F on O's site next to Hf on Ge's site in alpha-quartz GeO2 in P3121 (charge 0, spin 1/2, about C1 symmetry, nucleus: Ge with 3 O at 1.75 to 1.77 Å, with the most spin) was studied in DFT-HSE06 (remark: this charge is never the stable one; the sign means little, as η is near 1), where its ⁷³Ge quadrupolar coupling constant equals 15.8 MHz and its quadrupolar asymmetry parameter η_Q equals 0.92.